Computed values

SnGe [Imm2], +2.4% biaxial strain in the (100) plane / GFN1-xTB (tight binding) / E(ε) − E(0): 6.884 meV per atom / avg. in-plane stress (+ = tension): 1.851 GPa
ZrPb3 [#139] / PBEsol / D(E) averaged from about 0.2 eV below to about 0.2 eV above EF: 0.617 states/eV per atom / stiffness matrix element C11: 79.58 GPa / stiffness matrix element C12: 96.48 GPa / stiffness matrix element C13: 44.43 GPa / stiffness matrix element C33: 95.81 GPa / stiffness matrix element C44: 5.05 GPa
GaYN2 [#156] / PBE / mean atomic volume: 15.1 A^3/atom
BiSb5Te6 [#156], +2.4% (0001) biaxial strain / PBE+D3(BJ) / mean atomic volume: 32.2 A^3/atom
Pt6Si5 [#11], under uniaxial strain of -2% in the [010] direction / PBEsol / D(E) averaged from about 0.4 eV below to about 0.4 eV above EF: 0.158 states/eV per atom / E(ε) − E(0): 2.638 meV per atom / uniaxial stress σ (positive in tension): -2.800 GPa
B2 InRh / SCAN / D(E) averaged from about 0.2 eV below to about 0.2 eV above EF: 0.527 states/eV per atom / mean magnitude of the group velocity on the Fermi surface: 4.171 10⁵ m/s
K2SnBr3I3 [#42] / LDA / mean atomic volume: 34.4 A^3/atom
InSb [Pmmn] / PBE / D(E) averaged from about 0.2 eV below to about 0.2 eV above EF: 0.440 states/eV per atom / mean magnitude of the group velocity on the Fermi surface: 10.44 10⁵ m/s